r²SCAN+rVV10 predicts that the reaction O-H* + MoF6 → O-MoF5* + HF at a full inhibitor layer of acetylacetone (enol) (bound by Hacac → C5H7O2* + H*; 0.7 per nm²) on amorphous SiO<sub>2</sub> surface bearing 4.1 OH groups per nm² (A = 1.45 nm² per cell) (remark: not checked against measurements; one patch of a glass that a learned potential made; the slab has a lower form) has a transition-state energy (relative to the separated reactants) of -0.14 eV, an activation barrier (from the adsorbed state) of 0.59 eV, a reaction energy (from the separated reactants to the adsorbed products) of -0.62 eV and a reaction energy (from the separated reactants to the separated products) of -0.12 eV. rev-vdW-DF2//r²SCAN+rVV10 predicts that the reaction Hf(NMe2)4 → Hf(NMe2)3* + NMe2* (Hf(NMe2)4 = tetrakis(dimethylamido)hafnium) at a full inhibitor layer of trimethoxy(propyl)silane (bound by Si(nPr)(OMe)3 → SiC6H15O3* + ½ H2; 1.9 per nm²) on clean (0001) facet of Ru (A = 1.57 nm² per cell) (remark: not checked against measurements; from a constrained structure, not a true saddle) has a transition-state energy (relative to the separated reactants) of 2.22 eV, an activation barrier (from the adsorbed state) of 2.86 eV and a shift of the transition-state energy by the inhibitor (inhibited less uninhibited surface, each at its best site) of 4.78 eV. optB88-vdW//r²SCAN+rVV10 gives the reaction O-[C5H13O2Si]* + MoCl5 → O-MoCl4* + [C5H13O2Si]Cl at a full inhibitor layer of trimethoxy(propyl)silane (bound by Si(nPr)(OMe)3 + H* → SiC5H13O2* + CH4O; 1.8 per nm²) on TiN(111) with a full monolayer of O at the next-layer N lattice sites and 1/3 ML H bonded to O (A = 1.62 nm² per cell) (remark: not checked against measurements) a transition-state energy (relative to the separated reactants) of 0.47 eV, a reaction energy (from the separated reactants to the adsorbed products) of -0.56 eV and a reaction energy (from the separated reactants to the separated products) of -0.10 eV. rev-vdW-DF2//r²SCAN+rVV10 gives the reaction MoO2Br2 → MoO2Br* + Br* (with one of the surface's OH pulled off it and onto the Mo) on Cu<sub>2</sub>O(100) model of the Cu native oxide, with 5.6 bridging OH sites per nm² (A = 1.43 nm² per cell) (remark: r2SCAN+rVV10 missed its lab check on barriers) a transition-state energy (relative to the separated reactants) of -0.57 eV. HSE06-D3(BJ)//r²SCAN+rVV10 gives the reaction N-H* + HfCp2Me2 → N-Hf(C5H5)2Me* + CH4 (HfCp2Me2 = bis(cyclopentadienyl)dimethylhafnium) at a full inhibitor layer of acetic acid (bound by AcOH + NH2* → C2H3O2* + NH3; 4.3 per nm²) on a-Si<sub>3</sub>N<sub>4</sub> with 4.3 NH<sub>2</sub>/nm² and 4.3 NH/nm² (A = 1.16 nm² per cell) (remark: not checked against measurements; from a constrained structure, not a true saddle; its edge-sharing tetrahedra may be unusually reactive; one patch of a glass that a learned potential made; the slab has a lower form) a transition-state energy (relative to the separated reactants) of 1.10 eV, an activation barrier (from the adsorbed state) of 2.00 eV and a shift of the transition-state energy by the inhibitor (inhibited less uninhibited surface, each at its best site) of 1.16 eV. ωB97M-V//r²SCAN+rVV10 predicts that the reaction O-H* + WF6 → O-WF5* + HF at a full inhibitor layer of acetic acid (bound by AcOH + OH* → C2H3O2* + H2O; 5.4 per nm²) on amorphous Al<sub>2</sub>O<sub>3</sub> surface bearing 7.2 OH groups per nm² (A = 1.11 nm² per cell) (remark: not checked against measurements; an unconfirmed saddle; one patch of a glass that a learned potential made; the reference layer relaxed to a lower form; the slab has a lower form) has a transition-state energy (relative to the separated reactants) of 2.08 eV, an activation barrier (from the adsorbed state) of 2.58 eV and a shift of the transition-state energy by the inhibitor (inhibited less uninhibited surface, each at its best site) of 2.74 eV. r²SCAN+rVV10 gives the reaction [C2H3O2]* + HfI4 → I* + [C2H3O2]HfI3* at a full inhibitor layer of acetic acid (bound by AcOH → C2H3O2* + ½ H2; 6.7 per nm²), less one molecule per cell, on clean (111) facet of Cu (A = 1.48 nm² per cell) (remark: not checked against measurements; the top may be a constrained point on the way into the layer) a transition-state energy (relative to the separated reactants) of -0.18 eV. HSE06-D3(BJ)//r²SCAN+rVV10 gives the reaction O-[C4H12NSi]* + HfCp2Me2 → O-Hf(C5H5)2Me* + [C4H12NSi]Me (HfCp2Me2 = bis(cyclopentadienyl)dimethylhafnium) at a full inhibitor layer of bis(dimethylamino)dimethylsilane (bound by SiMe2(NMe2)2 + H* → SiC4H12N* + C2H7N; 1.7 per nm²) on amorphous HfO<sub>2</sub> surface bearing 6.7 OH groups per nm² (A = 1.19 nm² per cell) (remark: not checked against measurements; a higher saddle may lie on the way; from a constrained structure, not a true saddle; one patch of a glass that a learned potential made) a transition-state energy (relative to the separated reactants) of 2.81 eV and an activation barrier (from the adsorbed state) of 3.55 eV. rev-vdW-DF2//r²SCAN+rVV10 gives the reaction HfCp(NMe2)3 → C11H22HfN3* + H* (by C-H scission; HfCp(NMe2)3 = (cyclopentadienyl)tris(dimethylamido)hafnium) at a full inhibitor layer of HCOOH (bound by HCOOH → CHO2* + ½ H2; 7.4 per nm²) on bare W(110) (1.48 nm² cell) (remark: not checked against measurements; the inhibitors move aside, over an unknown barrier) a transition-state energy (relative to the separated reactants) of 0.58 eV, an activation barrier (from the adsorbed state) of 1.27 eV, a shift of the transition-state energy by the inhibitor (inhibited less uninhibited surface, each at its best site) of 3.25 eV and a reaction energy (from the separated reactants to the adsorbed products) of 0.04 eV. rev-vdW-DF2//r²SCAN+rVV10 gives the reaction Mo(cht)(CO)3 → Mo(cht)(CO)2* + CO* (Mo(cht)(CO)3 = tricarbonyl(cycloheptatriene)molybdenum) at a full inhibitor layer of butanethiol (bound by BuSH → C4H9S* + ½ H2; 5.9 per nm²) on bare Mo(110) (1.54 nm² cell) (remark: not checked against measurements; the inhibitors move aside, over an unknown barrier; the top may be a constrained point on the way into the layer) a transition-state energy (relative to the separated reactants) of 5.78 eV and a shift of the transition-state energy by the inhibitor (inhibited less uninhibited surface, each at its best site) of 10.72 eV. rev-vdW-DF2//r²SCAN+rVV10 gives the reaction Si-H* + MoOF4 → Si-F* + MoHOF3 on Si(100)-2×1:H, with a single H on every dimer atom (A = 1.18 nm² per cell) (remark: r2SCAN+rVV10 missed its lab check on barriers) a transition-state energy (relative to the separated reactants) of 0.41 eV. r²SCAN+rVV10 gives the reaction HfCl4 → HfCl3* + Cl* at a full inhibitor layer of butanethiol (bound by BuSH + OH* → C4H9S* + H2O; 5.2 per nm²), less one molecule per cell, on amorphous InGaZnO<sub>4</sub> surface bearing 6.9 OH groups per nm² (A = 1.16 nm² per cell) (remark: not checked against measurements; from a constrained structure, not a true saddle; one patch of a glass that a learned potential made; the slab has a lower form; the top may be a constrained point on the way into the layer) a transition-state energy (relative to the separated reactants) of -0.40 eV and a shift of the transition-state energy by the inhibitor (inhibited less uninhibited surface, each at its best site) of 1.45 eV. r²SCAN on r²SCAN+rVV10 geometries gives the reaction B-N + H2O → B-OH + H-N of one molecule with one B-N bond in Si<sub>28</sub>B<sub>24</sub>N<sub>54</sub>C<sub>8</sub>H<sub>10</sub> model of amorphous SiBCN with 8 at.% hydrogen (3 typical bonds, averaged) (remark: barely checked against measurements; the glass is a bond-switching model; this glass's gap and easiest reactions may be those of defects; probably about 0.2 eV too low, to judge by coupled cluster on molecules; many such bonds gave no path; at some sites the attacked bond doesn't fully break) a transition-state energy (relative to the free gas and the empty glass) of 1.14 eV and an activation barrier (from the molecule's lowest state beside the bond) of 1.59 eV. optB88-vdW//r²SCAN+rVV10 predicts that the reaction O-H* + HfCl4 → O-HfCl3* + HCl at a full inhibitor layer of acetylacetone (enol) (bound by Hacac + OH* → C5H7O2* + H2O; 2.5 per nm²) on Ru(0001) surface covered by disordered RuO<sub>2</sub> with 3.8 OH/nm² (Ru native-oxide model) (A = 1.57 nm² per cell) (remark: not checked against measurements; from a constrained structure, not a true saddle; its electronic state is in doubt; one patch of a glass that a learned potential made; the true top may be higher) has a transition-state energy (relative to the separated reactants) of -1.10 eV, an activation barrier (from the adsorbed state) of 0.65 eV and a shift of the transition-state energy by the inhibitor (inhibited less uninhibited surface, each at its best site) of -0.20 eV. optB88-vdW//r²SCAN+rVV10 predicts that the reaction O-[C4H12NSi]* + HfCl4 → O-HfCl3* + [C4H12NSi]Cl at a full inhibitor layer of bis(dimethylamino)dimethylsilane (bound by SiMe2(NMe2)2 + H* → SiC4H12N* + C2H7N; 3.1 per nm²) on amorphous Ta<sub>2</sub>O<sub>5</sub> surface bearing 4.7 OH groups per nm² (A = 1.27 nm² per cell) (remark: not checked against measurements; one patch of a glass that a learned potential made; the slab has a lower form) has a transition-state energy (relative to the separated reactants) of 1.26 eV, an activation barrier (from the adsorbed state) of 1.85 eV, a reaction energy (from the separated reactants to the adsorbed products) of -0.02 eV and a reaction energy (from the separated reactants to the separated products) of 0.09 eV.